monoclinic ZrO2, Si atom occupying a Zr lattice site complexed with a Si atom occupying a Zr lattice site, charge state +1, C1 symmetry by HSE06 at r2SCAN's lattice -> mean distance from Si to 4 O neighbours (for the defect's Si with the shorter distance to its nearest O, 72-site cell, one k-point) 1.643 Å, mean distance from Si to 3 O neighbours (for the defect's Si with the longer distance to its nearest O, 72-site cell, one k-point) 1.788 Å
hexagonal La2O3, Si atom occupying a La lattice site complexed with a La vacancy, defect charge -2, near-Cs geometry, strictly C1 by r²SCAN -> mean distance from Si to 4 O neighbours (for the defect's Si) 1.656 Å, net spin moment 0 μB
cubic Y2O3, Ge atom occupying an Y lattice site complexed with a Si atom occupying an Y lattice site, charge state +2, C1 symmetry by PBEsol at r2SCAN's lattice -> mean distance from Si to 4 O neighbours (for the defect's Si) 1.697 Å